Q: What does DFT-PBEsol give for a two-dimensional NbOCl2 monolayer with the NbOI2-type lattice (at -2% strain along the metal-oxygen chain axis with the other axis held, in a form with no polar shift, on the polar form's lattice) (remark: not checked against measurements; it has no polar well)?
A: The E_rel (reference: polar structure) is 0.0 meV per 8-atom cell.